Formula & Symmetry & System & Method & Remark & Surface energy per unit area [J/m^2] \\
\hline
In3 La5 & I4/mcm, No. 140 & (101) facet, film 13.8 angstroms in thickness & r2SCAN+SOC & doubtful: it includes the strain energy of another functional's geometry & 0.83 \\
MgHN & Ama2 & (110) surface, 3.5 Å film & mBEEF & - & 0.90 \\
ordered In$_{0.5}$Al$_{0.5}$Sb & Cm, No. 8 & (010) facet, film 8.4 angstroms in thickness & r2SCAN+D3(BJ) & doubtful: it includes the strain energy of another functional's geometry & 0.54 \\
Al2 Ga3 P4 Sb1 & Cm, No. 8 & (010) facet, film 3.9 angstroms in thickness & r²SCAN & - & 0.65 \\
Cu1 Rh2 W1 & I4/mmm, No. 139 & (100) facet, film 9.6 angstroms in thickness & HSE & doubtful: it includes the strain energy of another functional's geometry & 2.81 \\
Al3 Ir2 Rh1 Zr3 & P$\bar{6}$2m, No. 189 & (10$\bar{1}$0) facet, film 12.2 angstroms in thickness & r²SCAN & - & 2.20 \\
Ni2 Se1 Te2 & P$\bar{1}$, No. 2 & (001) facet, film 9.9 angstroms in thickness & GGA-PBEsol & doubtful: the cells may differ in a second way, such as a distortion that only some of them made, so their differences needn't come from the stated change & 0.15 \\
Ca2 Mg1 Pd2 & Immm, No. 71 & (100) facet, film 6.5 angstroms in thickness & SevenNet-l3i5 (machine-learned potential) & - & 0.69 \\
CaSn2Te3 & P-3m1 & (10-10) surface, 7.7 Å film & GGA-PBEsol & - & 0.49 \\
YSc5S6 & C2/m & (010) surface, 5.5 Å film & PET-MAD-S 1.6 (machine-learned potential) & - & 1.20 \\
neptunium diantimonide & Cmce, No. 64 & (110) facet, film 4.3 angstroms in thickness & SOGGA & doubtful: it includes the strain energy of another functional's geometry & 0.82 \\
Mo1 Ni1 Ti2 & P4/mmm, No. 123 & (110) facet, film 6.6 angstroms in thickness & HSE & doubtful: it includes the strain energy of another functional's geometry & 2.35 \\
Co1 Ni2 & Immm, No. 71 & (001) facet, film 14.7 angstroms in thickness & GGA-PBEsol & - & 2.78 \\
VW2 & I4/mmm & (001) surface, 4.6 Å film & PET-OMat-S (machine-learned potential) & - & 3.60 \\
As2 Ga2 In1 Sb1 & Imm2, No. 44 & (100) facet, film 4.2 angstroms in thickness & PET-MAD-S 1.6 (machine-learned potential) & - & 0.45 \\
Ca3Pd2Ag & P4/mmm & (110) surface, 7.5 Å film & r²SCAN & - & 0.75 \\